First-principles data

According to Boltzmann equation in PET-MAD (on a structure that the potential relaxed and DFT didn't), ZnK₄O₂S [Cmmm] (temperature: 300) has an average κL at 300 K (MLIP, BTE) of 1.50 W m⁻¹ K⁻¹, a BTE-calculated κ_latt in the direction of easiest heat flow at 300 K (ML interatomic potential) of 1.50 W m⁻¹ K⁻¹, a smallest eigenvalue of κ_lat (ML potential, phonon BTE, T = 300 K) of 1.40 W m⁻¹ K⁻¹, a lattice thermal conductivity anisotropy ratio κ_max/κ_min at 300 K (BTE, machine-learned potential) of 1.08, a mean phonon thermal conductivity κph at 300 K for isotopically pure material (Boltzmann transport, machine-learned force field) of 1.50 W m⁻¹ K⁻¹ and a mode-averaged relative phonon linewidth ⟨Γ/ω⟩ (MLFF + BTE, 300 K) of 5.8 %.
At the DFT (PBEsol) level, BaPd2Bi2 [P4/nmm] shows a lowest plasma frequency ωp along any direction of 1.87 eV, a maximum directional plasma frequency ωp,max of 4.64 eV, a r.m.s. velocity on the Fermi surface of 5.04 10⁵ m/s, a bulk resistivity times mean free path, ρ0λ of 17.9 10⁻¹⁶ Ω m², a ρλ along the best axis of 13.2 10⁻¹⁶ Ω m² and a ρ × λ (worst-case axis) of 62.5 10⁻¹⁶ Ω m².